DFT results

dissociative electron ionisation of isolated IrCl(NH<sub>2</sub>) (products: IrCl, NH<sub>2</sub>⁺, 2 e⁻); ωB97M-V//ωB97X-D3(BJ) (remark: not checked against measurements; a ground state's spin is unsure); thermodynamic threshold (T = 0 K) 14.47 eV
the gas-phase dissociative electron attachment e⁻ + Mn(OH)(CO)3 → Mn(CO)3⁻ + OH; B2GP-PLYP-D3(BJ)//ωB97X-D3(BJ) (remark: not checked against measurements; the double hybrid and the other functionals disagree; a ground state's spin is unsure); thermodynamic threshold (T = 0 K) 4.54 eV
an adlayer of CN on Al-terminated Al3Ti(110), 1.4 nm² cell; rev-vdW-DF2 (remark: the surface itself rearranges; may be far too high, as forms that rebuild the surface were set aside); Φ at 7.1 adsorbates per nm² 4.82 eV; Φ at 8.6 adsorbates per nm² 5.44 eV; mean atoms-in-molecules (Bader) net charge per adsorbate at 8.6 per square nanometre -1.98 e
RhSi [Pnma], O<sub>i</sub>, alternative low-energy configuration, O coordinated to 1 Si and 3 Rh, 1.20 Å from the closest Si site of the defect-free lattice; RPBE on rescaled r2SCAN geometries (remark: not checked against measurements); ZPE-uncorrected site energy measured from the r2SCAN-preferred oxygen site (coordination of 3 Si and 1 Rh) 0.22 eV
gaseous SiF4(NHMe2), name: (dimethylamine)tetrafluorosilicon; binary-encounter-Bethe (BEB) theory on Hartree-Fock orbitals with an ωB97M-V threshold (remark: not checked against measurements); Maxwell-averaged electron ionisation rate coefficient ⟨σv⟩ at T<sub>e</sub> = 2 eV 5e-17 m³/s; Maxwell-averaged electron ionisation rate coefficient ⟨σv⟩ at T<sub>e</sub> = 3 eV 6.8e-16 m³/s; Maxwell-averaged electron ionisation rate coefficient ⟨σv⟩ at T<sub>e</sub> = 5 eV 7.1e-15 m³/s; Maxwell-averaged electron ionisation rate coefficient ⟨σv⟩ at T<sub>e</sub> = 10 eV 5.6e-14 m³/s
AlN(0001) with three NH<sub>2</sub> and one NH<sub>3</sub> per four surface Al atoms, reaction N-H* + SiMe2(NMe2)2 → N-SiMe2(NMe2)* + HNMe2 (SiMe2(NMe2)2 = bis(dimethylamino)dimethylsilane), surface cell area 1.00 nm²; rev-vdW-DF2//r2SCAN+rVV10 (remark: r2SCAN+rVV10 missed its lab check on barriers; the polar slab has an unscreened field); activation barrier from the adsorbed state 2.46 eV; apparent activation energy relative to the separated reactants 1.95 eV
tungstenite (WS<sub>2</sub>) [P6<sub>3</sub>/mmc], Sn<sub>W</sub>; HSE (remark: a lower state may be missing); maximum stable charge state 0.00 e
clean NiAl(110), surface Al atom (bonded to 6 Ni and 3 Al, and to O of the adsorbate; 0.2 Å above the adsorbate-free surface's top heavy atom) beside intact adsorbed N2O, at a coverage of 1.08/nm²; RPBE ΔSCF on r2SCAN+rVV10 geometries (remark: its lab check passed, but had no case like this; at best metastable, as a reacted form is lower); ΔBE(Al 2p3/2) vs. the substrate peak 0.24 eV
product complex of the gas-phase protolysis Ti(N(CH3)2)4 + NH3 → Ti(N(CH3)2)3(NH2) + HN(CH3)2, singlet state; ωB97X-D3(BJ); hydrogen–nitrogen distance for the bond that the reaction forms 1.01 Å; H-N MBO (bond formed on reaction) 0.95
dissociative ionization of gas-phase RuF₂(CO)₄ by electron impact to give RuF(CO)₄⁺ + F + 2e⁻; r2SCAN-D4//ωB97X-D3(BJ) (remark: not checked against measurements); thermodynamic threshold (T = 0 K) 11.70 eV
near-interface N vacancy in Al<sub>2</sub>O<sub>3</sub>/GaN(0001), 4.1 Å into the GaN from interface 1, the Ga face, (0001), of GaN against Al2O3, at a site bonded to 4 Ga, Fermi level at the VBM of GaN, against N2 molecules; r²SCAN (remark: one site in one model; not checked against measurements); formation energy for a defect charge of +3 2.08 eV; formation energy for a defect charge of +2 2.02 eV; formation energy for a defect charge of +1 1.94 eV; formation energy for a defect charge of 0 4.23 eV; formation energy for a defect charge of -1 6.67 eV
Cl atom transfer from adsorbed SiCl<sub>2</sub>N(CH<sub>3</sub>)<sub>2</sub> to the Si-terminated (112) surface of tetragonal MoSi<sub>2</sub>, leaving SiClN(CH<sub>3</sub>)<sub>2</sub>*; harmonic transition-state theory on rev-vdW-DF2 (remark: this method missed its lab check on barriers); log10 k<sub>f</sub>(200 °C) in s⁻¹ 10.6; log10 k<sub>f</sub>(300 °C) in s⁻¹ 11.0; log10 k<sub>f</sub>(400 °C) in s⁻¹ 11.3; log10(k<sub>rev</sub>/s⁻¹) at 300 °C, per site at unit coverages 9.7
unsupported 8-cation-layer HfO<sub>2</sub> (112) slab cleaved from the tetragonal P42/nmc phase, nitrogen incorporated at both surfaces, 1 × (2 N replacing 3 O) per side in each 36 Å² surface cell, axes of the 3.6 × 3.6 × 5.2 Å cell; r2SCAN on r2SCAN+rVV10 geometries (remark: not checked against measurements); ΔE<sub>bulk</sub> of the parent phase relative to the m-phase (P21/c) 147.5 meV per cation
R-type 2L-BN in a sliding-induced stacking transition from Ab Bc to Ab Ca, biaxial strain ε = +1%, site order: bottom to top, uppercase = anion; r2SCAN+rVV10 (remark: not checked against measurements); lattice constant (fixed at the monolayer value under this strain) 2.523 Å; electrostatic potential step change (top − bottom, in vacuum) -242.0 mV; switchable out-of-plane polarization P_2D (half the absolute change in dipole per area) 1.071 pC/m; interlayer cohesive energy 19.49 meV Å⁻²; sliding barrier ΔE 4.72 meV per unit cell; areal sliding energy barrier 0.856 meV Å⁻²
Cu substituting for Al at the asymmetric 31° grain boundary (-5 -3 4)/(-3 2 1) in θ-CuAl2, antisite coverage 1.81 atoms/nm², most stable arrangement identified; r2SCAN + Landauer transport (remark: this method missed its lab check on pure metals' clean boundaries; includes any change in the boundary's own structure); RA_doped − RA_clean 0.047 fΩ m²
monoclinic ZrO2 [P21/c], vacancy of Zr, charge -1, spin 1/2, about C1 symmetry, nucleus: Zr with 7 O at 2.03 to 2.29 Å, 3.13 Å from the atom with the most spin; r2SCAN on HSE06 geometries (remark: the state is in doubt; the isotropic part is numerically unsure by about 3 MHz; the isotropic part lacks core polarization; in a test radical the isotropic part was over 25% off the all-electron value); ⁹¹Zr isotropic hyperfine coupling constant 4.27 MHz
acetylacetone (enol) adsorbed on α-cristobalite SiO2(101) with 4.9 Si-CH3 per nm², undissociated, 0.61 molecules/nm²; r2SCAN+rVV10 (remark: at best metastable, as a reacted form is lower in r2SCAN+rVV10); net atoms-in-molecules (Bader) charge on the adsorbate 0.00 e; vacuum level shift upon adsorption -0.45 eV
alpha-Bi<sub>2</sub>Pt, crystal structure from r²SCAN, cell edges a, b, c in order of increasing length; r²SCAN (remark: without dispersion, so weakly bound layers or chains may lie too far apart); v<sub>F</sub> (Fermi-surface average) 5.45 ×10⁵ m/s
tetragonal La:ZrO<sub>2</sub> (space group P42/nmc) with 6.25% La on the cation sublattice, 1.56% compensating vacancies on the O sublattice and sequential dopant filling of adjacent cation layers perpendicular to the polar phase's c axis, Zr<sub>30</sub>La<sub>2</sub>O<sub>63</sub> periodic cell, no epitaxial constraint, relaxed lattice; r²SCAN (remark: not checked against measurements); mean optical dielectric constant 5.03
amorphous 1:1:2 indium-gallium-zinc oxide, O atom (of a hydroxyl; neighbours Ga at 1.97 Å (which has 5 O), Zn at 2.10 Å (4 O), Zn at 2.21 Å (4 O); H at 0.971 Å; 0.97 Å from the defect) at interstitial H (charge +1; as a hydroxyl; nearest metals Ga at 2.3 Å, Zn at 2.4 Å, Zn at 2.5 Å, Zn at 2.6 Å and In at 3.1 Å), broadened by 1 eV, energy scale aligned to the experimental peak of ZnO; r2SCAN with a full core hole (remark: not checked against measurements; a learned potential made the glass); O K-edge XANES peak height (absolute cross section, peak 1 of 3) 1.55 Mb; σ<sub>peak</sub> (O K-edge, 2nd of 3 peaks) 0.82 Mb; O K-edge absorption cross section at the 3rd of 3 peaks 0.76 Mb
hexagonal GaN, As<sub>N</sub>–v<sub>N</sub> center, charge +1, atom: N with 4 Ga at 1.90 to 2.00 Å, 3.2 Å from the defect; HSE06 ΔSCF on r2SCAN geometries (remark: such values missed their lab check); ΔBE(N 1s) vs. defect-free bulk 0.63 eV
gaseous MoOBr2; ωB97M-V//ωB97X-D3(BJ) (remark: the singlet is spin-contaminated, so the true gap may be twice this); spin-state splitting (singlet minus triplet) 28.1 kJ/mol
amorphous InGaZnO<sub>4</sub> (a-InGaZnO<sub>4</sub>), 11 non-hydroxyl O atoms (those within 4 Å of the defect) at interstitial H (charge -1; as a hydroxyl; nearest metals Zn at 2.2 Å, Ga at 2.4 Å, Ga at 2.6 Å, In at 2.7 Å and Ga at 3.1 Å); r²SCAN (remark: not checked against measurements; a learned potential made the glass; the structure isn't a minimum in HSE06; metals trap two of the electrons, and in HSE06 such forms are almost never as stable as charge +1; includes a lasting rearrangement of the glass; without the cell's charged background, about 0.2 eV higher per unit of positive charge); initial-state contribution to the mean oxygen 1s binding-energy shift from the same atoms in the absence of the defect -0.03 eV
the aqueous cleavage of the Hf-O bond of Hf(OH)3-OTi(OH)3 (a cluster model of doped or mixed HfO2) by HF, 3 further explicit waters, etchant at 1 mol/L, a path on which the metal first binds the new group; r2SCAN-D4/SMD//B3LYP-D4 (remark: this method missed its lab check; includes the metal's uptake of water; the metal may hold too few waters; forms with a further bridge, which can be much lower, were left out); relative free energy of the product complex (PC) at 25 °C, with the sum of the isolated reactants set to zero -67.7 kJ/mol
the reaction CH2NH* → CH2* + NH* on Ni(111); rev-vdW-DF2; d<sub>TS</sub>(C-N), breaking bond 1.87 Å; imaginary frequency of the transition state (magnitude, rigid slab) 553 cm⁻¹; net QTAIM charge on the adsorbate in the transition state -0.73 e; zero-point vibrational energy correction to the forward reaction barrier -0.09 eV
zinc-blende InP [F-43m], vacancy of In, charge 0, spin 1/2, about Cs symmetry, nucleus: In with 4 P at 2.55 to 2.56 Å, 4.33 Å from the atom with the most spin; HSE (remark: a lower, rearranged state exists; the state is in doubt); ∫(ρ↑ − ρ↓) dV over the atom's Voronoi cell 0.017 electrons; PAW-sphere s spin population of the atom 0.006 electrons; p-orbital spin population in the atom's PAW sphere 0.008 electrons; d contribution to the site's PAW-sphere spin magnetisation 0.003 electrons
the gas-phase dissociation P(O)H2 → PH2 + O; PBE0-D3(BJ)//ωB97X-D3(BJ) (remark: not checked against measurements); ΔE<sub>diss</sub>(0 K) 4.59 eV
one V atom on free-standing monolayer 1H-MoS2 with two neighbouring S vacancies in the upper face; r2SCAN+rVV10 (remark: this method missed its lab check); binding energy at the global-minimum site with respect to the free atom, positive if bound 4.26 eV; relative energy of the permeation transition state (reference: isolated atom) -1.68 eV; energy relative to bulk V at its deepest site 0.65 eV; energy of the penetration transition state referenced to bulk V 3.24 eV; energy change from an adatom on the pristine sheet to the most stable site -1.83 eV; transition-state energy of through-layer migration, adatom on the pristine layer as reference 0.76 eV
clean Cu(111) surface, reaction [C4H9S]* + Ta(NMe2)5 → NMe2* + [C4H9S]Ta(NMe2)4 (Ta(NMe2)5 = pentakis(dimethylamido)tantalum) at a full inhibitor layer of butanethiol (bound by BuSH → C4H9S* + ½ H2; 6.1 per nm²), less one molecule per cell,, surface cell area 1.48 nm²; optB88-vdW//r2SCAN+rVV10 (remark: not checked against measurements; a surface atom is drawn up, over an unknown barrier; an inhibitor lifts off the surface, over an unknown barrier; includes a rearrangement of the surface; the top may be a constrained point on the way into the layer); apparent activation energy relative to the separated reactants 1.56 eV
clean TiN(100), C atom (bonded to 2 H, O and C) of intact adsorbed SiMe3(OEt), at a coverage of 0.86/nm²; RPBE ΔSCF on r2SCAN+rVV10 geometries (remark: not checked against measurements; the hole is probably overscreened in this small cell); core-level C 1s binding-energy shift (relative to C bonded to 2 H, O and C in gaseous SiMe3(OEt), after adding the adsorbate-free surface's work function) -1.46 eV
clean W(110) surface, Si atom (bonded to N and 3 C) of intact adsorbed SiMe3(NMe2), at a coverage of 0.88/nm²; PBEsol ΔSCF on r2SCAN+rVV10 geometries (remark: its lab check passed, but had no case like this); silicon 2p3/2 electron binding energy below the Fermi level after calibration against a single experimental peak 101.22 eV
wurtzite AlN doped with 16.7% Gd on the cation sites, Al<sub>40</sub>Gd<sub>8</sub>N<sub>48</sub> SQS (one configuration), (0001) film strained biaxially by +1%, homogeneous +P to -P or reverse switching through the layered hexagonal structure; DFT-LDA (remark: not checked against measurements); ferroelectric switching energy barrier 334.4 meV per formula unit; relative energy of the reversed state (initial state = 0, dopants not redistributed) 5.7 meV per formula unit